amorphous InGaZnO4 with 6.9 OH per nm², surface Ga atom (bonded to H and 3 O; 0.9 Å below the adsorbate-free surface's top heavy atom) beside reacted trisilylamine (split into H8NSi3 (on O) and H (on Ga)), coverage 0.86 per nm² by HSE06 ΔSCF on r²SCAN+rVV10 geometries (remark: its lab check passed, but had no case like this; one small patch, and a learned potential made the glass; the surface is metastable, as it has a lower form; other products may be lower) -> Ga 2p3/2 BE shift from the substrate signal 0.19 eV
(010) β-Ga<sub>2</sub>O<sub>3</sub> hydroxylated to 5.8 bridging and 5.8 terminal OH/nm², Ga atom (in GaHO; bonded to O, and to 4 O of the surface) of the adsorbed product of the step (O)2GaEt* + H2O → (O)2Ga(OH)* + C2H6 (earlier: GaEt3 binds at O-H and loses Et as C2H6, then the grafted group loses Et as C2H6 to another O-H), coverage 0.73 per nm² by PBEsol ΔSCF on r²SCAN+rVV10 geometries (remark: not checked against measurements; the product may have lower forms) -> core-level Ga 2p3/2 binding-energy shift (relative to Ga bonded to 3 C in gaseous GaEt3) -0.46 eV